Si(100)-(2×1):H (one H per dimer atom), reaction Si-H* + Ta(NtBu)(NEt2)3 → Si-Ta(NtBu)(NEt2)2* + HNEt2 (ligand exchange on a hydrogen-ended surface), 1.18 nm² cell | HSE06-D3(BJ)//r2SCAN+rVV10 with a ωB97M-V cluster correction (remark: not checked against measurements) | overall reaction energy ΔE (isolated reactants → isolated products) -0.14 eV
Fe_4 on the (101) surface of α-cristobalite SiO2 bearing 4.9 F atoms per nm² | r2SCAN+rVV10 (remark: this method missed its lab check; reactions weren't searched for, so a lower one may exist) | energy difference E(surface bonds broken) − E(lowest intact form) -0.62 eV
hexagonal La2O3, defect pair of zirconium substituting for lanthanum and nitrogen substituting for oxygen, charge +1, spin 1/2, on the O site with 6 La at a mean 2.73 Å, about C1 symmetry, nucleus: N with 1 Zr at 2.34 Å, 5 La at 2.64 to 3.26 Å and 1 O at 2.65 Å, part of the defect and with the most spin | r2SCAN on HSE06 geometries (remark: this charge is never the stable one; in a test radical the isotropic part was over 25% off the all-electron value) | ¹⁴N isotropic hyperfine coupling constant 40.4 MHz | ¹⁴N dipolar HFCC A_dip (A∥ = A_iso + 2A_dip) 35.8 MHz
homogeneous gas reaction WO2Cl2 + HCOOH → WO(HCOO)(OH)Cl2 (addition route) | CCSD(T)//ωB97X-D3(BJ) (remark: not checked against measurements) | ΔH_rxn at 298 K -40.3 kJ mol⁻¹
reaction Ti(HN(CH3)2)CpN* → TiCpN* + HN(CH3)2* on N/Ti-terminated TiN(100) | optB88-vdW//rev-vdW-DF2 (remark: the same calculation in rev-vdW-DF2 missed its lab check) | forward activation barrier from the adsorbed reactant 1.04 eV
otherwise H-covered Ge(001)-2×1, reaction SiH3CH3(g) → SiH2CH3* + H* (dissociative adsorption; SiH2CH3 goes to the Ge atom and H to the Sn atom) at the two atoms of one dimer (bare Ge and bare Sn), 2.56 nm² cell | r2SCAN+rVV10 | bond distance of the new Si-Ge bond in the product state 2.39 Å | bond distance of the new H-Sn bond in the product state 1.72 Å
rhombohedral LaAlO3 in R-3c, Hf on Al's site, in its lowest form at each charge | r2SCAN meta-GGA (remark: rough, as the host's stress is far from linear; not checked against measurements) | lowest principal elastic dipole moment at charge +1 and E_F = E_v (positive sign: defect expands the lattice) 18.4 eV | second-largest principal value of the elastic dipole tensor P_ij at q = +1 with the Fermi level at the valence band edge (positive sign for expansion) 20.4 eV | most positive principal value of the elastic dipole tensor for charge state +1, Fermi level pinned at the VBM (positive for an expansive defect) 20.4 eV
β-Si3N4(0001) surface with 6.0 NH2/nm² and 6.0 NH/nm², reaction N-TaCl4* + N2H4 → N-TaCl3(NHNH2)* + HCl (co-reactant's ligand exchange; following N-H* + TaCl5 → N-TaCl4* + HCl; the grafted Ta is bonded to one N of the surface; one surface proton has also moved), 1.50 nm² cell | r2SCAN+rVV10 (remark: not checked against measurements; other bonds change too) | overall reaction energy ΔE (isolated reactants → isolated products) 1.12 eV | energy of reaction with all products still adsorbed, relative to the isolated reactants 0.14 eV | energy required to desorb the gaseous product 0.98 eV
bare Cu(110), ordered monolayer of the amine C6H7N (R-NH2 → RNH2*, R = phenyl) | rev-vdW-DF2 (remark: not checked against measurements; a thicker slab binds a little more weakly; a small difference, which magnifies errors) | reaction energy ΔE_r per molecule inserted into the monolayer (from 3.19 to 3.72 molecules/nm², negative if downhill) -0.9 eV | reaction energy ΔE_r per molecule inserted into the monolayer (from 3.72 to 4.46 molecules/nm², negative if downhill) -0.6 eV
α-SnO, nitrogen substituting for oxygen, charge -1, S4 but nearly D2d symmetry | r2SCAN meta-GGA | average distance between the defect N atom and 4 neighboring Sn atoms 2.171 Å | net μ_spin 0 Bohr magnetons
amorphous In-Ga mixed oxide with a molar In-to-Ga ratio of 1:2, O atom (bonded to 2 In and 1 Ga; 2.94 Å from the defect) at interstitial H (charge -1; as a hydroxyl; nearest metals Ga at 2.4 Å, Ga at 2.5 Å, Ga at 2.6 Å, Ga at 2.6 Å and In at 2.8 Å) | r2SCAN meta-GGA (remark: not checked against measurements; a learned potential made the glass; metals trap two of the electrons, and in HSE06 such forms are almost never as stable as charge +1; includes a lasting rearrangement of the glass; without the cell's charged background, about 0.2 eV higher per unit of positive charge; with the core hole its sign may differ) | initial-state O 1s core-level shift (CLS) from the mean O binding energy in the defect-free film -0.18 eV | ΔE_B(O 1s, initial state) with respect to the same site in the defect-free cell -0.13 eV
amorphous Ga-Zn mixed oxide with a molar Ga-to-Zn ratio of 1:1, O atom (bonded to 2 Ga and 1 Zn; 3.69 Å from the defect) at an O vacancy (charge +2; the missing O was bonded to 2 Ga and 1 Zn; nearest metals Zn at 1.5 Å, Ga at 2.1 Å, Ga at 2.9 Å, Zn at 3.1 Å and Ga at 3.3 Å) | r2SCAN meta-GGA (remark: not checked against measurements; a learned potential made the glass; includes a lasting rearrangement of the glass; without the cell's charged background, about 0.2 eV higher per unit of positive charge; with the core hole its sign may differ) | initial-state O 1s core-level shift (CLS) from the mean O binding energy in the defect-free film -0.08 eV | ΔE_B(O 1s, initial state) with respect to the same site in the defect-free cell -0.32 eV